First-principles data

C$_{11}$H$_{14}$N$_{2}$O$_{6}$S in #4 by r2SCAN+rVV10 → electron density of states mass 2.8 m_e, effective density of conduction states at 300 K 1.1e+20 per cm³, distance to the next conduction band 0.21 eV, hole mass 12 m_e, hole density of states mass 14 m_e, effective density of valence states at 300 K 1.3e+21 per cm³
RbOH·H$_{2}$O in #14 by DFT (r2SCAN) → electron density of states mass 0.45 m_e, effective density of conduction states at 300 K 7.6e+18 per cm³, distance to the next conduction band 2.29 eV, hole mass 8.0 m_e, hole density of states mass 8.2 m_e, effective density of valence states at 300 K 5.9e+20 per cm³